Calculated properties

When Fe3Co7 (P-6m2) is calculated with PET-OMat-S (machine-learned potential), the elastic constant C44 is 67.36 GPa and the Poisson's ratio (Hill average) is 0.185.
When a Pt_Zn center in stannite Cu2ZnSiTe4 (I-42m) (1 in every 4 substituted) is calculated with r2SCAN, the lattice constant a is 5.969 Å, the lattice constant c is 11.88 Å, the mean distance from the doped site to its 4 nearest neighbours is 2.611 Å and the change in volume per atom is -0.511 %.